First-principles data

Sn2ZrS5Se (P3m1) was studied in LDA (remark: doubtful: it includes the strain energy of another functional's geometry), where its formation energy per atom equals -0.87 eV atom⁻¹.
Within PET-OMat-S (machine-learned potential), intermetallic MoHg7 (Fm-3m, no. 225) is found to have a formation energy per atom of 0.34 eV atom⁻¹.
TiNbCo4 (Pmma) was studied in GGA-PBEsol, where its formation energy per atom equals -0.24 eV atom⁻¹.
cadmium zinc selenide (Cd3ZnSe4) (Pm, no. 6) was studied in LDA (remark: doubtful: it includes the strain energy of another functional's geometry), where its formation energy per atom equals -0.54 eV atom⁻¹.
manganese gallium selenide (MnGa2Se4) (I-42m, no. 121) was studied in r²SCAN (remark: doubtful: it includes the strain energy of another functional's geometry), where its formation energy per atom equals -0.77 eV atom⁻¹.
γ-Nb4N3 (I4/mmm, no. 139) was studied in LDA, where its formation energy per atom equals -1.39 eV atom⁻¹.
In3PAs2 (Imm2, no. 44) was studied in PBE+D4 (remark: doubtful: it includes the strain energy of another functional's geometry), where its formation energy per atom equals -0.16 eV atom⁻¹.
Within SevenNet-l3i5+D3(BJ) (machine-learned potential), BaPbOS (R3m) is found to have a formation energy per atom of -1.60 eV atom⁻¹.
ZrSiO4 (F-43m, no. 216) was studied in GGA-PBE (remark: doubtful: it includes the strain energy of another functional's geometry), where its formation energy per atom equals -2.96 eV atom⁻¹. In the lab, ZrSiO4 (phase not stated) shows a formation enthalpy of -2023.8 kJ/mol, or -3.4959 eV/atom (298 K).
Within MACE-MPA-0 (machine-learned potential), intermetallic HfMo (P-6m2, no. 187) (remark: doubtful: it relaxed to a cell whose proportions differ from the given one's by over 8%) is found to have a formation energy per atom of 0.29 eV atom⁻¹.
Within PET-OMat-S (machine-learned potential), HS (Fm-3m) (remark: doubtful: it includes the strain energy of another functional's geometry) is found to have a formation energy per atom of 1.15 eV atom⁻¹.
Within LAK, HfSiO4 (P-6m2, no. 187) (remark: doubtful: it includes the strain energy of another functional's geometry) is found to have a formation energy per atom of -3.33 eV atom⁻¹. When HfSiO4 (hafnon (zircon structure), I41/amd) is measured, the formation enthalpy is -2050.6 kJ/mol (298 K, drop solution calorimetry).
Within r2SCAN+rVV10, NbMoW2S4Se4 (P-6m2, no. 187) is found to have a formation energy per atom of -0.89 eV atom⁻¹.
NbCrCSi (P4/mmm, no. 123) was studied in MACE-MPA-0 (machine-learned potential), where its formation energy per atom equals 0.15 eV atom⁻¹.
copper zinc indium antimonide (CuZnInSb2) (Pmmm, no. 47) was studied in GGA-PBEsol (remark: doubtful: it includes the strain energy of another functional's geometry), where its formation energy per atom equals 0.19 eV atom⁻¹.
Pb2SnTiO6 (Amm2) was studied in revTPSS (remark: doubtful: it includes the strain energy of another functional's geometry), where its formation energy per atom equals -1.87 eV atom⁻¹.
indium gallium arsenide (InGa2As3) (C2221, no. 20) was studied in MACE-MPA-0+D3(BJ) (machine-learned potential), where its formation energy per atom equals -0.26 eV atom⁻¹.
strontium manganese oxide (SrMn4O6) (P-4m2, no. 115) was studied in PBE+U, where its formation energy per atom equals -1.97 eV atom⁻¹.
Within PBEsol+D3(BJ), MgB2Cl8 (P-3m1, no. 164) (remark: doubtful: it includes the strain energy of another functional's geometry) is found to have a formation energy per atom of -1.13 eV atom⁻¹.
Within GGA-PBE, Cs2GeSnCl6 (P4/mmm, no. 123) is found to have a formation energy per atom of -1.59 eV atom⁻¹.
CsNiCl3 (R-3m) was studied in LDA (remark: doubtful), where its formation energy per atom equals -1.39 eV atom⁻¹.
TaWN2 (Pmm2) (Pmm2 order with 17% unlike pairs) was studied in optB86b-vdW (remark: doubtful: it includes the strain energy of another functional's geometry), where its formation energy per atom equals -0.83 eV atom⁻¹.
ThZn4C4 (I4/m) was studied in r2SCAN+SOC (remark: doubtful: it includes the strain energy of another functional's geometry), where its formation energy per atom equals 0.66 eV atom⁻¹.
Within r2SCAN+SOC, hafnium zirconium titanium nitride (HfZrTi4N6) (C2/m, no. 12) (remark: doubtful: it includes the strain energy of another functional's geometry) is found to have a formation energy per atom of -1.90 eV atom⁻¹.